According to the study of a defect in HSE06 (with r2SCAN+rVV10's lattice and size correction), Mo substituting for Bi in Bi4As2Se3 (P-3m1, trigonal) has a defect's donor level by HSE06, below the conduction-band bottom of 0.41 eV and a defect's deepest level by HSE06, from the nearer band edge of 0.24 eV. At the the study of a defect in HSE06 (in r2SCAN's lattice) level, interstitial O in tetragonal LaVO4 shows a defect's donor level by HSE06, below the conduction-band bottom of 3.67 eV, a defect's acceptor level by HSE06, above the valence-band top of 3.57 eV and a defect's deepest level by HSE06, from the nearer band edge of 1.09 eV. At the the study of a defect in HSE06 (with r2SCAN+rVV10's lattice and size correction) level, Nb substituting for Nd in Nd3S2Br5 (Pnma, orthorhombic) (remark: 4f levels left out) shows a defect's donor level by HSE06, below the conduction-band bottom of 2.15 eV, a defect's acceptor level by HSE06, above the valence-band top of 3.01 eV and a defect's deepest level by HSE06, from the nearer band edge of 1.75 eV. At the the study of a defect in HSE06 (with r2SCAN+rVV10's lattice and size correction) level, Cl substituting for O in CdC2O2N2H6I2 (P-1, triclinic) shows a defect's donor level by HSE06, below the conduction-band bottom of 2.20 eV, a defect's acceptor level by HSE06, above the valence-band top of 1.84 eV and a defect's deepest level by HSE06, from the nearer band edge of 1.84 eV. At the the study of a defect in HSE06 (with r2SCAN+rVV10's lattice and size correction) level, Sc substituting for Na in NaCa2Cl5 (Cmcm, orthorhombic) shows a defect's donor level by HSE06, below the conduction-band bottom of 0.97 eV, a defect's acceptor level by HSE06, above the valence-band top of 5.70 eV and a defect's deepest level by HSE06, from the nearer band edge of 3.24 eV. At the the study of a defect in HSE06 (with r2SCAN's lattice and size correction) level, Cl substituting for O in Ba2Nb2O7 (C2/m, monoclinic) shows a defect's donor level by HSE06, below the conduction-band bottom of 2.00 eV, a defect's acceptor level by HSE06, above the valence-band top of 4.94 eV and a defect's deepest level by HSE06, from the nearer band edge of 2.00 eV. According to the study of a defect in HSE06 (with r2SCAN's lattice and size correction), Ti substituting for La in alpha-La2WO6 has a defect's donor level by HSE06, below the conduction-band bottom of 2.03 eV and a defect's deepest level by HSE06, from the nearer band edge of 2.03 eV. According to a hydrogen-like model (on r2SCAN's band mass), Si substituting for In in ordered In0.5Ga0.5N (Pmc2_1, orthorhombic) (remark: a hydrogen-like estimate) has a defect's donor level by HSE06, below the conduction-band bottom of 0.01 eV and a defect's deepest level by HSE06, from the nearer band edge of 0.01 eV. At the the study of a defect in HSE06 (with r2SCAN+rVV10's lattice and size correction) level, a Zn interstitial defect in Al2BiP (I-42d, tetragonal) shows a defect's donor level by HSE06, below the conduction-band bottom of 0.66 eV and a defect's deepest level by HSE06, from the nearer band edge of 0.66 eV. According to a hydrogen-like model (on r2SCAN+rVV10's band mass), interstitial Tl in PbSe (Cmcm) (remark: a hydrogen-like estimate) has a defect's donor level by HSE06, below the conduction-band bottom of 0.00 eV. At the the study of a defect in HSE06 (with r2SCAN's lattice and size correction) level, Si substituting for Nb in layered perovskite Ca2Nb2O7 (P2_1, monoclinic) shows a defect's donor level by HSE06, below the conduction-band bottom of 2.74 eV, a defect's acceptor level by HSE06, above the valence-band top of 1.99 eV and a defect's deepest level by HSE06, from the nearer band edge of 1.99 eV. At the the study of a defect in HSE06 (with r2SCAN's lattice and size correction) level, Te substituting for Si in 4H-SiC shows a defect's donor level by HSE06, below the conduction-band bottom of 0.70 eV and a defect's deepest level by HSE06, from the nearer band edge of 0.87 eV. At the a hydrogen-like model (on r2SCAN's band mass) level, a F interstitial defect in Cd2OTe (I-42d, tetragonal) (remark: a hydrogen-like estimate) shows a defect's donor level by HSE06, below the conduction-band bottom of 0.01 eV and a defect's deepest level by HSE06, from the nearer band edge of 0.01 eV. According to a hydrogen-like model (on r2SCAN+rVV10's band mass), S substituting for As in ordered InAs0.75P0.25 (Pmm2, orthorhombic) (remark: a hydrogen-like estimate) has a defect's donor level by HSE06, below the conduction-band bottom of 0.00 eV and a defect's deepest level by HSE06, from the nearer band edge of 0.00 eV. According to a hydrogen-like model (on r2SCAN's band mass), Te substituting for N in CdIn2GeN4 (I-42m, tetragonal) (remark: a hydrogen-like estimate) has a defect's donor level by HSE06, below the conduction-band bottom of 0.01 eV and a defect's deepest level by HSE06, from the nearer band edge of 0.01 eV. According to the study of a defect in HSE06 (with r2SCAN's lattice and size correction), a H interstitial defect in Li2BaSnS4 (I-42m, tetragonal) has a defect's donor level by HSE06, below the conduction-band bottom of 1.30 eV, a defect's acceptor level by HSE06, above the valence-band top of 2.32 eV, a defect's deepest level by HSE06, from the nearer band edge of 1.30 eV and a formation energy of interstitial H⁺ at the valence-band top, from H2 gas, by HSE06 of -0.21 eV.